First-principles data

the reaction SiH2CH3* → SiHCH3* + H* on Si-terminated C49-TiSi2(021) (axes a < c < b)
functional: optB88-vdW//rev-vdW-DF2
remark: not checked against measurements
reaction energy (each species adsorbed separately): 0.02 eV

hydroxylated hexagonal La2O3(0001) (10.0 OH nm⁻²), reaction OH* + MeSO3H → O3SMe* + H2O (surface group's replacement), 1.20 nm² slab cell
functional: HSE06-D3(BJ)//r2SCAN+rVV10
remark: not checked against measurements; the product isn't quite the equation's
reaction energy (from the separated reactants to the separated products): -1.85 eV
reaction energy (from the separated reactants to the adsorbed products, before desorption): -2.03 eV
desorption energy of the gaseous product: 0.18 eV

dissociation of adsorbed CHC into C2* and H* on Al-terminated Al3Ta(110)
functional: rev-vdW-DF2
remark: not checked against measurements
reaction energy (each species adsorbed separately): 0.76 eV

glassy phosphosilicate network of composition Si32P4O74 with 0.125 P atoms per Si, reaction Si-O + H2O → Si-OH + H-O of one molecule with one Si-O bond, one representative site, d(Si–O) = 1.62 Å, ∠Si–O–Si = 148°, attacked Si bound to 4 O, leaving O to 2 Si
functional: r2SCAN on r2SCAN+rVV10 geometries
remark: the same calculation in r2SCAN+rVV10 missed its lab check on reaction energies; the glass is a bond-switching model
reaction energy (from the free gas and the empty glass, negative if favourable): 0.62 eV